crystal  symmetry  method  result
Zr₄Hf₂C₃S₃  C2/c  r²SCAN  EFG Vzz (Hf) 3.43 ×10²¹ V/m²; Hf quadrupolar asymmetry parameter ηQ 0.19; absolute value of eQV_zz/h at the hafnium nucleus 279 MHz; highest-frequency Hf NQR line 59.7 MHz
GeTeSe  C2/m  r2SCAN+rVV10  EFG Vzz (Ge) 1.15 ×10²¹ V/m²; Ge quadrupolar asymmetry parameter ηQ 0.64; absolute value of eQV_zz/h at the germanium nucleus 5.46 MHz; highest-frequency Ge NQR line 0.879 MHz; EFG Vzz (Te) -53.6 ×10²¹ V/m²; Te quadrupolar asymmetry parameter ηQ 0.36
Ga₂IrRhTi₂Li₂  P4̄m2  r²SCAN  EFG Vzz (Ti) -0.92 ×10²¹ V/m²; Ti quadrupolar asymmetry parameter ηQ 0.98; absolute value of eQV_zz/h at the titanium nucleus 5.48 MHz; highest-frequency Ti NQR line 1.05 MHz; EFG Vzz (Rh) 0.18 ×10²¹ V/m²; Rh quadrupolar asymmetry parameter ηQ 0.00
LaAcAs₂O₈  I4̄m2  r²SCAN  EFG Vzz (La) -7.51 ×10²¹ V/m²; La quadrupolar asymmetry parameter ηQ 0.00; absolute value of eQV_zz/h at the lanthanum nucleus 37.4 MHz; highest-frequency La NQR line 8.02 MHz; EFG Vzz (Ac) -11.3 ×10²¹ V/m²; Ac quadrupolar asymmetry parameter ηQ 0.00
Pt₄Ca₂GeSi₃  P4̄m2  r²SCAN  EFG Vzz (Ca) 1.22 ×10²¹ V/m²; Ca quadrupolar asymmetry parameter ηQ 0.15; absolute value of eQV_zz/h at the calcium nucleus 1.20 MHz; highest-frequency Ca NQR line 0.257 MHz; EFG Vzz (Ge) -7.79 ×10²¹ V/m²; Ge quadrupolar asymmetry parameter ηQ 0.00
C₆H₉N₃S₃  P6₃/m  r2SCAN+rVV10  EFG Vzz (N) -7.79 ×10²¹ V/m²; N quadrupolar asymmetry parameter ηQ 0.29; absolute value of eQV_zz/h at the nitrogen nucleus 3.85 MHz; highest-frequency N NQR line 3.17 MHz; EFG Vzz (S) -20.3 ×10²¹ V/m²; S quadrupolar asymmetry parameter ηQ 0.92
ZnCu₅Pt₂  Pbam  r²SCAN  EFG Vzz (Zn) 5.28 ×10²¹ V/m²; Zn quadrupolar asymmetry parameter ηQ 0.01; absolute value of eQV_zz/h at the zinc nucleus 15.6 MHz; highest-frequency Zn NQR line 4.67 MHz
K2Sn(BO3)2  R-3m  r²SCAN  EFG Vzz (K) 1.61 ×10²¹ V/m²; K quadrupolar asymmetry parameter ηQ 0.00; absolute value of eQV_zz/h at the potassium nucleus 2.35 MHz; highest-frequency K NQR line 1.17 MHz; EFG Vzz (Sn) 2.53 ×10²¹ V/m²; Sn quadrupolar asymmetry parameter ηQ 0.00
CsBiGeO4  P21/m  r²SCAN  EFG Vzz (Cs) 7.10 ×10²¹ V/m²; Cs quadrupolar asymmetry parameter ηQ 0.33; absolute value of eQV_zz/h at the cesium nucleus 0.589 MHz; highest-frequency Cs NQR line 0.125 MHz; EFG Vzz (Bi) -41.2 ×10²¹ V/m²; Bi quadrupolar asymmetry parameter ηQ 0.05
VBaF₅  C2/c  r2SCAN+U  EFG Vzz (Ba) 2.05 ×10²¹ V/m²; Ba quadrupolar asymmetry parameter ηQ 0.89; absolute value of eQV_zz/h at the barium nucleus 11.7 MHz; highest-frequency Ba NQR line 6.58 MHz; EFG Vzz (V) 5.62 ×10²¹ V/m²; V quadrupolar asymmetry parameter ηQ 0.96
LiNbWO6  P-421m  r²SCAN  EFG Vzz (Li) -0.173 ×10²¹ V/m²; Li quadrupolar asymmetry parameter ηQ 0.40; absolute value of eQV_zz/h at the lithium nucleus 0.167 MHz; highest-frequency Li NQR line 0.086 MHz; EFG Vzz (Nb) -3.06 ×10²¹ V/m²; Nb quadrupolar asymmetry parameter ηQ 0.65
ZnRhY  P6̄2m  r²SCAN  EFG Vzz (Y) -2.32 ×10²¹ V/m²; Y quadrupolar asymmetry parameter ηQ 0.42; EFG Vzz (Zn) -1.87 ×10²¹ V/m²; Zn quadrupolar asymmetry parameter ηQ 0.80; absolute value of eQV_zz/h at the zinc nucleus 5.51 MHz; highest-frequency Zn NQR line 1.51 MHz
TiBiSe₂  P2/c  r²SCAN  EFG Vzz (Bi) 70.9 ×10²¹ V/m²; Bi quadrupolar asymmetry parameter ηQ 0.06; absolute value of eQV_zz/h at the bismuth nucleus 724 MHz; highest-frequency Bi NQR line 121 MHz; EFG Vzz (Ti) -3.11 ×10²¹ V/m²; Ti quadrupolar asymmetry parameter ηQ 0.05
Ru₃Sc₃Pa  R3m  r²SCAN  EFG Vzz (Sc) 4.24 ×10²¹ V/m²; Sc quadrupolar asymmetry parameter ηQ 0.49; absolute value of eQV_zz/h at the scandium nucleus 22.6 MHz; highest-frequency Sc NQR line 4.71 MHz; EFG Vzz (Ru) 14.5 ×10²¹ V/m²; Ru quadrupolar asymmetry parameter ηQ 0.21
PdSrRaO₂F₂  I4mm  r²SCAN  EFG Vzz (O) 16.4 ×10²¹ V/m²; O quadrupolar asymmetry parameter ηQ 0.19; absolute value of eQV_zz/h at the oxygen nucleus 10.2 MHz; highest-frequency O NQR line 3.03 MHz; EFG Vzz (F) -1.31 ×10²¹ V/m²; F quadrupolar asymmetry parameter ηQ 0.61
TiMo15  Cmmm  r²SCAN  EFG Vzz (Ti) -0.34 ×10²¹ V/m²; Ti quadrupolar asymmetry parameter ηQ 0.20; absolute value of eQV_zz/h at the titanium nucleus 2.00 MHz; highest-frequency Ti NQR line 0.427 MHz
In₂CdMg₃Gd₂La  Amm2  r²SCAN  EFG Vzz (La) 8.70 ×10²¹ V/m²; La quadrupolar asymmetry parameter ηQ 0.82; absolute value of eQV_zz/h at the lanthanum nucleus 43.4 MHz; highest-frequency La NQR line 8.63 MHz; EFG Vzz (Gd) -10.9 ×10²¹ V/m²; Gd quadrupolar asymmetry parameter ηQ 0.73
VMgAsO₆  P3̄1c  r²SCAN  EFG Vzz (O) 7.09 ×10²¹ V/m²; O quadrupolar asymmetry parameter ηQ 0.63; absolute value of eQV_zz/h at the oxygen nucleus 4.39 MHz; highest-frequency O NQR line 1.23 MHz
SiAs2Te4  R-3m  r2SCAN+rVV10  EFG Vzz (Si) 0.40 ×10²¹ V/m²; Si quadrupolar asymmetry parameter ηQ 0.00; EFG Vzz (As) 0.91 ×10²¹ V/m²; As quadrupolar asymmetry parameter ηQ 0.00; absolute value of eQV_zz/h at the arsenic nucleus 6.84 MHz; highest-frequency As NQR line 3.42 MHz
Ba3Ga3Si2  Cmcm  r²SCAN  EFG Vzz (Si) -2.80 ×10²¹ V/m²; Si quadrupolar asymmetry parameter ηQ 0.19
LuTeO₃F  P2₁/m  r²SCAN  EFG Vzz (F) 4.40 ×10²¹ V/m²; F quadrupolar asymmetry parameter ηQ 0.33
MnSb₄S₇  C2/m  r2SCAN+rVV10  EFG Vzz (Mn) -4.98 ×10²¹ V/m²; Mn quadrupolar asymmetry parameter ηQ 0.09; absolute value of eQV_zz/h at the manganese nucleus 39.7 MHz; highest-frequency Mn NQR line 11.9 MHz
Sn₂K₂S₃  I2₁3  r2SCAN+rVV10  EFG Vzz (K) 0.89 ×10²¹ V/m²; K quadrupolar asymmetry parameter ηQ 0.00; absolute value of eQV_zz/h at the potassium nucleus 1.30 MHz; highest-frequency K NQR line 0.649 MHz; EFG Vzz (Sn) -11.7 ×10²¹ V/m²; Sn quadrupolar asymmetry parameter ηQ 0.00
ZnRa₂TeO₆  Fm3̄m  r²SCAN  EFG Vzz (Ra) 0.00 ×10²¹ V/m²; EFG Vzz (Zn) 0.00 ×10²¹ V/m²; EFG Vzz (Te) 0.00 ×10²¹ V/m²; EFG Vzz (O) 14.0 ×10²¹ V/m²; O quadrupolar asymmetry parameter ηQ 0.00; absolute value of eQV_zz/h at the oxygen nucleus 8.66 MHz